Simulation summary

- Ti5Se8 (space group C2/m), sulfur dopant on a selenium site (site 3 of 3), 1 in 16: HSE06 substitutional energy -0.36 eV
- HfWSi (space group Pnma), Zn substituting for Si, 1 in 8: N12 (remark: doubtful: it includes the strain energy of another functional's geometry) substitutional energy 2.00 eV
- LiBa2AlS4 (space group P21/m), Cl substituting for S (site 1 of 3), 1 in 16: r2SCAN-L (remark: doubtful: it includes the strain energy of another functional's geometry) substitutional energy 1.02 eV
- Sc2Rh5B2Si (space group P4/mbm), carbon dopant on a boron site, 1 in 8: r2SCAN+SOC (remark: doubtful: it includes the strain energy of another functional's geometry) substitutional energy 2.14 eV
- Nb2VCN2 (space group P3m1), S substituting for C (6-fold site), 1 in 8: r2SCAN+SOC (remark: doubtful: it includes the strain energy of another functional's geometry) substitutional energy 1.44 eV
- CaMgSc4O8 (space group R3m), Cd substituting for Sc (4-fold site), 1 in 16: PBEsol substitutional energy 7.54 eV
- Nb4N5 (space group I4/m), S substituting for N (4-fold site), 1 in 20: PET-OMAD-S (machine-learned potential) substitutional energy 1.24 eV
- CaAg2Se2 (space group P-3m1), zinc dopant on a silver site, 1 in 12: PBEsol substitutional energy 0.57 eV
- Ta2Pd9Te (space group P4/mmm), Nb substituting for Ta, 1 in 4: r²SCAN substitutional energy 0.21 eV
- VPd9Al2 (space group P4/mmm), In substituting for Pd (site 1 of 4), 1 in 36: MACE-MPA-0 (machine-learned potential) substitutional energy -0.16 eV
- rock-salt GaTe (space group Fm-3m), Br substituting for Te, 1 in 27: N12 substitutional energy -0.20 eV
- PtCu3 (space group Pm-3m), V substituting for Pt, 1 in 8: r²SCAN substitutional energy 1.26 eV
- Ca6Sn2NS (space group Fm-3m), aluminum dopant on a tin site, 1 in 8: LDA (remark: doubtful) substitutional energy 1.98 eV
- Cs2AgAuTe2 (space group P-6m2), strontium dopant on a cesium site, 1 in 8: N12 substitutional energy 0.45 eV
- CuCo2Ge2 (space group P2/c), silicon dopant on a germanium site (9-fold site), 1 in 12: r²SCAN substitutional energy -0.45 eV
- Ti5In2N3 (space group R-3m), lead dopant on an indium site, 1 in 8: PET-OMat-S (machine-learned potential) substitutional energy 0.67 eV
- In5Al2As7 (space group I-4m2), zinc dopant on an indium site (site 1 of 3), 1 in 10: HSE06 (remark: doubtful: it includes the strain energy of another functional's geometry) substitutional energy 0.85 eV
- PdRhSe3 (space group R-3), niobium dopant on a rhodium site, 1 in 6: HSE06 (remark: doubtful: it includes the strain energy of another functional's geometry) substitutional energy -0.35 eV
- titanium disilicide (space group P3212), manganese dopant on a titanium site, 1 in 9: HSE06 substitutional energy 2.80 eV
- CsCl-type PdIn, yttrium dopant on an indium site, 1 in 16: PBEsol substitutional energy -1.11 eV
- Ti5Ge3 (space group P-31m), indium dopant on a germanium site, 1 in 18: BEEF-vdW substitutional energy 2.01 eV
- Mg2Ge2PAs3 (space group C2), silicon dopant on a germanium site, 1 in 8: LDA (remark: doubtful: it includes the strain energy of another functional's geometry) substitutional energy -0.34 eV
- Zr5AlSb3 (space group P63/mcm), Si substituting for Al, 1 in 4: LDA (remark: doubtful: it includes the strain energy of another functional's geometry) substitutional energy -1.03 eV
- chalcopyrite copper aluminum telluride, ruthenium dopant on a copper site, 1 in 8: r²SCAN substitutional energy 2.08 eV
- Y3Pd2 (space group R-3), hafnium dopant on an yttrium site (10-fold site), 1 in 18: MACE-MPA-0 (machine-learned potential) substitutional energy 0.70 eV
- Hf4ZrS8Te2 (space group P3m1), selenium dopant on a sulfur site (site 2 of 8), 1 in 24: optB88-vdW (remark: doubtful: it includes the strain energy of another functional's geometry) substitutional energy 0.60 eV
- CrGaAl2 (space group I4/mmm), cobalt dopant on a chromium site, 1 in 8: MACE-MPA-0 (machine-learned potential) substitutional energy -0.25 eV
- Cs2Ni3S4 (space group P63/mmc), lithium dopant on a nickel site, 1 in 12: PBEsol substitutional energy -0.38 eV
- Ti3Al7 (space group P-1), tin dopant on an aluminum site (site 3 of 4), 1 in 21: PBEsol substitutional energy 0.57 eV
- Ti2CrIr2CoGa2 (space group P-4m2), vanadium dopant on a chromium site, 1 in 4: PBEsol (remark: doubtful) substitutional energy -0.12 eV
- HgZn3Se2Te2 (space group P3m1), phosphorus dopant on a selenium site (next to 4 Zn), 1 in 8: MS-B86bl (remark: doubtful: it includes the strain energy of another functional's geometry) substitutional energy 1.16 eV
- In2AlN2As (space group Imm2), mercury dopant on an indium site, 1 in 10: MACE-MPA-0 (machine-learned potential) substitutional energy 1.74 eV